Calculated properties

- tetragonal WCo2Ni in P4/mmm, #123: PET-OMat-S (machine-learned potential) second-order elastic constant C44 131.7 GPa, νH 0.305, longitudinal sound velocity vl (polycrystalline) 5.562 km s⁻¹, transverse sound velocity vt of the polycrystalline aggregate 2.943 km s⁻¹, Debye temperature from elastic constants 431.4 K
- trigonal cadmium metaphosphate in P-31m, #162: SCAN+rVV10 electron effective mass m* 0.38 m_e
- triclinic Pd3Ni3CuAu2In3 in P-1, #2: mBEEF (remark: doubtful: the average over energy may be far from the value at the Fermi level itself, and can even change the other way) electronic density of states near the Fermi level (within about 0.4 eV) 0.418 states/eV per atom
- Zn2SiO4 in Cmmm: CAM-B3LYP computed minimum direct band gap 7.114 eV; vs experiment: Zn2SiO4 (willemite, R-3): band gap = 5.4 eV
- LaNaOSe in P4/nmm: r²SCAN theoretical density 5.012 g/cc, average nearest-neighbour interatomic distance 2.616 angstrom, lattice constant a 4.186 angstrom, c lattice constant 9.716 angstrom, mean bond length between the Na site and its 8 nearest neighbours 2.897 angstrom
- orthorhombic lanthanum oxide in Pnma, #62: GGA-PBEsol E_f -3.4 eV/atom; vs experiment: La2O3 (A): formation enthalpy = -3.7137 eV/atom (298 K)
- orthorhombic Y2Rh2Cu in Immm, #71: HSE06 electronic density of states near the Fermi level (within about 0.2 eV) 0.383 states/eV per atom, Voigt–Reuss–Hill shear modulus 34.77 GPa, Young's modulus (Voigt–Reuss–Hill average) 94.51 GPa, νH 0.359, longitudinal sound velocity vl (polycrystalline) 4.537 km s⁻¹, transverse sound velocity vt of the polycrystalline aggregate 2.126 km s⁻¹
- monoclinic Ca4Se2BrCl3 in Cm, #8: r2SCAN+SOC computed minimum direct band gap 3.635 eV
- monoclinic Pt10InSn in C2/m, #12: r2SCAN-L electronic density of states near the Fermi level (within about 0.4 eV) 0.866 states/eV per atom, Pt5In–Pt5Sn mixing energy (C2/m endmembers as reference) -2.684 meV per atom
- monoclinic Cs2Cd2SnTe4 in C2/m, #12: PBE0 computed minimum direct band gap 2.496 eV
- trigonal InAl3As4 in P3m1, #156: r²SCAN E_f -0.5 eV/atom
- cubic HfTiFe4 in F-43m, #216: SevenNet-0 (machine-learned potential) bulk elastic modulus 153 GPa
- Sc4GaN5 in R-3m: HSE06 E_f -1.7 eV/atom
- B2 rhodium aluminide, +2% biaxial strain in the (111) plane, other dimensions held: LDA lowest optical-branch frequency at the BZ center (negative for an imaginary mode) 258.3 cm⁻¹
- BaMoAsO6 in P312: GGA-PBEsol electronic density of states near the Fermi level (within about 0.2 eV) 0.236 states/eV per atom, spin polarisation near the Fermi level 6.06 %, maximum atom-resolved spin moment 0.066 μB
- TiNbF6 in Fm-3m: GGA-PBEsol lowest optical-branch frequency at the BZ center (negative for an imaginary mode) 28.11 cm⁻¹